Computed values

ordered Sr0.5Ca0.5S3 (No. 81)
functional: PBEsol
lowest Γ-point phonon frequency excluding acoustic modes (imaginary reported as negative): 86.77 cm-1
ε_∞ (isotropic average): 7.675
orientationally averaged refractive index in the long-wavelength limit: 2.771

FeVF6 (No. 148), +2% biaxial strain in the (0001) plane
functional: PBEsol+DMFT
maximum long-time d-shell magnetic moment in the paramagnetic phase: 4.860 Bohr magnetons
max. instantaneous d moment: 4.873 Bohr magnetons

ordered Ag2ZnSiSe3.5S0.5 (No. 1)
functional: PBEsol
remark: doubtful
hole conductivity effective mass (directional harmonic mean): 0.585 m0

ordered Ba0.5Sr0.5TiN2 (No. 82)
functional: r2SCAN+D3(BJ)-ATM
ε_∞ (isotropic average): 6.676
orientationally averaged refractive index in the long-wavelength limit: 2.584
optical anisotropy Δn (n_e − n_o): -0.123